Be7SiN6 (Pmn21) by DFT (PBEsol) => static dielectric constant κ 13.1
Ca(SCN)2 (calcium thiocyanate) (C2/c) by r2SCAN, of the electrons alone, at long wavelengths => refractive index 1.873, n_max − n_min 0.338
TiGa2Al (I4/mmm) by r2SCAN meta-GGA => ρ 5.81 g cm⁻³, energy relative to competing phases 48 meV/atom, crystal binding energy relative to isolated atoms 3.88 eV atom⁻¹, total density of states (TDOS) at EF 0.36 per eV per atom
Hg3SO4 (C2) by r2SCAN+rVV10 => ρ 8.31 g cm⁻³, energy relative to competing phases 48 meV/atom, crystal binding energy relative to isolated atoms 2.98 eV atom⁻¹
SrSc2S4 (P2/m) by r2SCAN meta-GGA => ρ 3.01 g cm⁻³, crystal binding energy relative to isolated atoms 5.37 eV atom⁻¹
Li2SnGe (I4/mmm) by r2SCAN meta-GGA => electrical resistivity due to phonon scattering at 300 K along the least resistive direction 7.93 micro-ohm cm, electrical resistivity anisotropy ratio (max/min) 2.10, ρph(77 K) from Ziman's formula with r2SCAN 1.72 micro-ohm cm, phonon-limited temperature coefficient of resistivity α (r2SCAN, 300 K) 0.357 % per K, Drude relaxation time at 300 K (r2SCAN) 6.5 fs, ħω_p (r²SCAN) 8.83 eV
RhPoBr (C2/m) by r2SCAN+rVV10 => m*_DOS,e 1.02 m₀, electron effective mass in the lightest direction 0.30 m₀, effective electron mass mn* in the direction of largest mass 0.57 m₀, energy separation to the next conduction band at the CBM 0.55 eV, hole DOS mass 1.66 m₀, smallest principal effective mass of holes 0.50 m₀
LiNbWO6 (R3) by HSE06 hybrid DFT (remark: without LO-TO splitting) => top zone-centre optical mode 1005 1/cm
CrVO4-type aluminium phosphate by r2SCAN meta-GGA => net spin moment 0.00 μ_B/atom
TlBiMo2O8 (Pccm) by r2SCAN meta-GGA => cell volume per atom 15.7 Å^3/atom
SrC6H (R3m) by r2SCAN+rVV10 => formation energy per atom -0.18 eV atom⁻¹
CsNa2CuO2 (Pnnm) by r2SCAN meta-GGA => ρ 4.03 g cm⁻³, energy relative to competing phases 3 meV/atom, crystal binding energy relative to isolated atoms 3.28 eV atom⁻¹
In7Ta4F24 (P-1) by r2SCAN meta-GGA => ρ 5.34 g cm⁻³, energy relative to competing phases 38 meV/atom, crystal binding energy relative to isolated atoms 4.82 eV atom⁻¹, total density of states (TDOS) at EF 0.05 per eV per atom
PbBi2Se4 (Pnma) by r2SCAN+rVV10 => ρ 7.82 g cm⁻³, crystal binding energy relative to isolated atoms 3.21 eV atom⁻¹
Li7Zn5Ge3 (P-43m) by DFT (PBEsol) => formation energy per atom -0.30 eV atom⁻¹
Li8As2Te (Immm) by r2SCAN meta-GGA => ρ 3.04 g cm⁻³, energy relative to competing phases 32 meV/atom, crystal binding energy relative to isolated atoms 2.77 eV atom⁻¹